Computed values

Cu3Al5 (space group C2/m), under an applied pressure of 16 GPa
functional: DFT-PBEsol
density of states within about 0.2 eV of the Fermi level: 0.313 states/eV per atom

ScRh5Sb (space group P4/mmm)
functional: MS-PBEl
density of states within about 0.2 eV of the Fermi level: 0.917 states/eV per atom

Co7Au2 (space group P-31m)
functional: DFT-PBEsol
net moment: 1.29 μB per atom

Co3PdPt2 (space group Amm2), magnetic moments reversed on every other (010) plane
functional: vdW-DF2
density of states within about 0.4 eV of the Fermi level: 1.452 states/eV per atom
largest spin moment on one atom: 1.793 μB

Zr5PtFe4 (space group P4/mmm), ferromagnetic
functional: DFT-PBEsol
volume: 15.9 Å³ per atom

CdSnO3 (space group R-3), on the lattice of MgSnO3
functional: DFT (LDA)
calculated smallest direct gap: 1.999 eV
measured: unstrained CdSnO3 (ilmenite, R-3): band gap = 3.07 eV

Co6SiGe3 (space group Cm), uniaxial ε_[001] = -3.6%, ε_⊥ = 0
functional: PET-OMAD-S (machine-learned potential)
energy relative to the unstrained cell: 17.01 meV/atom
uniaxial stress, positive in tension: -13.07 GPa

SrIr2In9 (space group P6/mmm), -1.2% biaxial strain parallel to (11-20)
functional: DFT-r2SCAN
volume: 24.2 Å³ per atom

Cu2CdSiTe4 (space group C2)
functional: B3PW91
remark: doubtful: it includes the strain energy of another functional's geometry
energy relative to the I-42m order: 16.76 meV/atom

MgZnSSe (space group P2/m), at 9 GPa
functional: DFT-PBEsol
volume: 16.3 Å³ per atom

LiLu2NbO6 (space group P21/c), -0.8% biaxial strain parallel to (010)
functional: r2SCAN+SOC
volume: 11.4 Å³ per atom

Ir2Ga5 (space group C2/c), -2% [010] uniaxial strain
functional: DFT-r2SCAN
volume: 16.0 Å³ per atom

Pr2ZnSi (space group P4/mmm)
functional: DFT-r2SCAN
calculated band gap: 0.00 eV

CdSnSb2 (space group Amm2)
functional: TASK
calculated band gap: 0.00 eV

CuZnO2 (space group P3m1)
functional: DFT-r2SCAN
density of states within about 0.2 eV of the Fermi level: 0.665 states/eV per atom
mean Fermi velocity: 2.212 10⁵ m/s

Hf3ZrN2Te2 (space group P3m1)
functional: MACE-MPA-0 (machine-learned potential)
remark: without LO-TO splitting
top optical phonon: 427 cm⁻¹